Crystal  System  Method  Remark  Ga 1s binding energy shift in the initial-state approximation, relative to the Ga mean in the pristine film [eV]  ΔE_B(Ga 1s, initial state) with respect to the same site in the defect-free cell [eV]
a-InGaZnO4 cooled at a rate of 3 × 10¹² K/s  Ga atom (bonded to 4 O; to 5 O without the defect; 2.38 Å from the defect) at an O vacancy (charge 0; the missing O was bonded to 1 In and 2 Ga; nearest metals Ga at 1.7 Å, In at 1.9 Å, Ga at 2.4 Å, In at 3.3 Å and Ga at 3.4 Å)  DFT-r2SCAN  not checked against measurements; a learned potential made the glass; with the core hole its sign may differ  0.76  0.36